At the r2SCAN+rVV10 level, B4 Ba1 Ca1 F16 (C2/m) shows an effective mass of electrons of 1.32 m_e.

According to mBJ, As1 Bi1 Ir2 S2 (P2$_1$) has an effective mass of electrons of 0.78 m_e.

According to BEEF-vdW, Au1 Bi1 Cs3 Rb2 Sb1 (R3m) has an effective mass of electrons of 0.16 m_e.

At the DFT-r2SCAN level, ordered Hg$_{0.2}$Zn$_{0.8}$Te (I-4m2) shows an effective mass of electrons of 0.09 m_e.

According to TASK, Li3 O2 P1 S2 (Fmm2) (remark: doubtful) has an effective mass of electrons of 0.69 m_e.

According to DFT-r2SCAN, Ca6 Hf1 S2 Se6 (I4/mmm) has an effective mass of electrons of 0.56 m_e.

According to GAM, Al2 Ca1 Te4 (P4/nbm) has an effective mass of electrons of 0.26 m_e.

At the DFT-PBEsol level, Br6 Ca2 Pb1 (P-31m) (remark: doubtful) shows an effective mass of electrons of 0.69 m_e.

According to DFT-PBEsol, ordered Cs$_{0.75}$Rb$_{0.25}$Se$_3$ (P1) has an effective mass of electrons of 0.87 m_e.

According to DFT (LDA), Br1 N3 Pb1 (P2$_1$/m) has an effective mass of electrons of 0.94 m_e.

At the DFT-PBEsol level, ordered Hf$_{0.25}$Zr$_{0.75}$O$_2$ (P422) shows an effective mass of electrons of 0.90 m_e.

At the SCAN+rVV10 level, Cl6 K1 Rb1 Zr1 (I-4) (remark: doubtful) shows an effective mass of electrons of 2.14 m_e.

According to DFT-PBEsol, Bi1 In2 Pd4 Sb1 Zr4 (I-4) (remark: doubtful) has an effective mass of electrons of 0.51 m_e.

At the rev-vdW-DF2 level, As1 F10 Ge2 Sb1 (P1) shows an effective mass of electrons of 1.13 m_e.

At the r2SCAN+D3(BJ) level, Ba2 Bi1 O8 Sb3 (Cm) shows an effective mass of electrons of 2.38 m_e.

According to DFT (LDA), MgCd2ZnTe2S2 (Cmm2) has an effective mass of electrons of 0.12 m_e.

According to DFT-HSE06, La3 O6 Y1 (Cm) has an effective mass of electrons of 1.04 m_e.

According to DFT-r2SCAN, Cs2 Te3 (Immm) has an effective mass of electrons of 0.27 m_e.

According to DFT-PBEsol, Ba2 Bi1 I1 (R-3m) has an effective mass of electrons of 0.35 m_e.

At the DFT (LDA) level, Ba1 Li2 S1 Si1 Te3 (Cm) shows an effective mass of electrons of 0.34 m_e.

At the DFT-r2SCAN level, Cd1 Pb1 Rb2 (Cmcm) (remark: doubtful: the gap is so narrow that the bands may be inverted) shows an effective mass of electrons of 0.64 m_e.

According to DFT (LDA), Al1 Ga3 S1 Se1 Te2 (Cm) has an effective mass of electrons of 0.16 m_e.

At the MS1 level, ordered AgSe$_{0.5}$S$_{1.5}$ (Cc) shows an effective mass of electrons of 0.46 m_e.

According to DFT-r2SCAN, Ge1 Ir3 Mn3 Si2 Zr3 (Imm2) (remark: doubtful) has an effective mass of electrons of 1.94 m_e.

According to DFT (LDA), a free-standing 2D crystal of Br6 Ca2 Hg1 (C2/m) (3 monolayers) has an effective mass of electrons of 0.43 m_e.

At the DFT-PBEsol level, Ba1 Cl4 Pb1 (P4/mmm) shows an effective mass of electrons of 0.43 m_e.

At the DFT-r2SCAN level, PbCd3Se2Te2 (Amm2) shows an effective mass of electrons of 0.37 m_e.

At the DFT-r2SCAN level, Ba1 Bi1 Cd1 P1 Sr1 (Cmc2$_1$) shows an effective mass of electrons of 0.13 m_e.

At the DFT (LDA) level, InGaAl2O6 (C2/c) shows an effective mass of electrons of 0.32 m_e.

At the DFT-HSE06 level, Cd1 Mg1 S4 Zn2 (I-42m) shows an effective mass of electrons of 0.21 m_e.

According to r2SCAN+D3(BJ), GaCl (C2/m) has an effective mass of electrons of 0.55 m_e.

According to r2SCAN+D3(BJ), BrCl (Cmcm) has an effective mass of electrons of 1.41 m_e.